We ran r2SCAN+rVV10 on a single W adatom on Ta(110) with Ge in a quarter of its top layer (remark: not checked against measurements; the adatom is metastable, as it's lower once it enters or rearranges the surface; it may sink or react before it hops; a lower route may have been missed; probably depends on the cell's size; the clean slab's structure differs between functionals; the added element's arrangement is assumed) and found that its ΔE_hop, easy direction is 1.725 eV. We ran rev-vdW-DF2 on a lone niobium adatom on monolayer WS2 (remark: the same calculation in r2SCAN+rVV10 missed its lab check on barriers; a closer site of lower spin may have been missed; the adatom is metastable, as it's lower once it enters or rearranges the surface) and found that its ΔE_hop, easy direction is 0.697 eV. We ran RPBE on a single tungsten adatom on the (100) surface of copper with quarter-monolayer iodine coverage (remark: not checked against measurements; the search for paths was incomplete; a lower route may have been missed; a lower site may have been missed; it may sink or react before it hops; the added element's arrangement is assumed) and found that its ΔE_hop, easy direction is 0.502 eV. We ran r2SCAN+rVV10 on a single Bi adatom on Zr(0001) (remark: this method missed its lab check on barriers; the slab's magnetism may be an artefact) and found that its ΔE_hop, easy direction is 0.056 eV. When a single V adatom on monolayer MoSe2 is calculated with rev-vdW-DF2 (remark: the same calculation in r2SCAN+rVV10 missed its lab check on barriers; a closer site of lower spin may have been missed), the ΔE_hop, easy direction is 0.610 eV. When a lone Au adatom on TiN(111) with F filling all the sites that the next N layer would occupy is calculated with r2SCAN+rVV10 (remark: this method missed its lab check on barriers; the adatom is metastable, as it's lower once it enters or rearranges the surface; a lower route may have been missed; an idealized termination), the ΔE_hop, easy direction is 0.165 eV. When an isolated W adatom on Ru(0001) with 25% Mo in the top layer is calculated with RPBE (remark: not checked against measurements; the added element's arrangement is assumed), the ΔE_hop, easy direction is 1.032 eV. We ran rev-vdW-DF2 on an isolated Re adatom on clean β-Mo2N(001) (remark: the same calculation in r2SCAN+rVV10 missed its lab check on barriers; the adatom is metastable, as it's lower once it enters or rearranges the surface; functionals disagree on its spin) and found that its ΔE_hop, easy direction is 1.138 eV.